rev-vdW-DF2 run on the reaction RuH(PF3)2* → RuH(PF3)* + PF3* on Al/Ru-terminated RuAl(110) finished: r(Ru···P) of the scissile bond in the transition structure = 3.06 Å, rigid-slab imaginary frequency at the first-order saddle point, given as a positive number = 20 cm^-1, net Bader charge of the adsorbate at the transition state = -0.83 e, ZPE correction to the forward barrier = -0.01 eV